First-principles data

With transition-state theory on rev-vdW-DF2//r²SCAN+rVV10, we obtain for the reaction Mo(PhEt)2 → Mo(PhEt)* + PhEt (Mo(PhEt)2 = bis(ethylbenzene)molybdenum) on methylated amorphous SiO2 (a model of SiOCH), with 2.8 Si-CH3 and 1.4 OH per nm² (1.45 nm² cell, gas at 10 Pa) (remark: this method missed its lab check on sticking probabilities; a higher saddle may lie on the way; a lower path may exist; an approximate top, which may be no true saddle; one patch of a glass that a learned potential made; the saddle covers only part of the step; the saddle may be that of another motion; the slab may have a lower form; with estimated vibrations) a log10 k_fwd (k_fwd in s⁻¹, adsorbed reactant) at 250 °C of -10.0.
With DFT-HSE06, we obtain for the N dopant at the O site of amorphous In-Ga-O with cation ratio In:Ga = 1:2 (at the position of a host O atom formerly bound to Ga (1.88 Å), Ga (1.91 Å) and Ga (1.95 Å)) (remark: a learned potential made the glass; not checked against measurements, and a related check on crystals missed; a single hole may be bound too weakly; one site in one model) an effective U parameter (correlation energy) of 0.00 eV.